Calculated properties

Within DFT-r2SCAN, NaNi₂SbTe₂ in P6₃/mmc is found to have a density of 6.59 g/cm³, a decomposition energy (negative if stable) of 45 meV atom⁻¹, a cohesive energy of 3.34 eV per atom and a density of states at the Fermi level of 0.39 per eV per atom.

Within DFT-HSE06, Tm₂Hf₂O₇ in Ama2 is found to have a density of 9.71 g/cm³ and a decomposition energy (negative if stable) of 50 meV atom⁻¹.

Within DFT-r2SCAN, KCu₂Rh₆O₁₂ in C2/m is found to have a density of 5.96 g/cm³, a decomposition energy (negative if stable) of 101 meV atom⁻¹, a cohesive energy of 4.48 eV per atom and a density of states at the Fermi level of 0.33 per eV per atom.

CaCu5-type ThCo₅ was studied in DFT-r2SCAN, where its density equals 10.31 g/cm³, its cohesive energy equals 4.96 eV per atom and its density of states at the Fermi level equals 0.92 per eV per atom.

Within DFT-r2SCAN, LaPtGa₆ in P4/mmm is found to have a density of 8.21 g/cm³, a decomposition energy (negative if stable) of -17 meV atom⁻¹, a cohesive energy of 3.98 eV per atom and a density of states at the Fermi level of 0.30 per eV per atom.

Within DFT-r2SCAN, MgRhO₃ in R3̄ is found to have a density of 5.57 g/cm³, a cohesive energy of 4.80 eV per atom and a density of states at the Fermi level of 0.59 per eV per atom.

Mg₄Rh₇Sb₆ in Im3̄m was studied in r2SCAN+rVV10, where its density equals 8.45 g/cm³, its cohesive energy equals 4.39 eV per atom and its density of states at the Fermi level equals 0.256 per eV per atom.

La₂AlCrO₆ in R3̄ was studied in r2SCAN+U, where its density equals 6.62 g/cm³ and its decomposition energy (negative if stable) equals 5 meV atom⁻¹.